When Li3In (Fm-3m) (+3% uniaxial strain along [110]) is calculated with revPBE, the calculated VBM–CBM gap is 0.00 eV.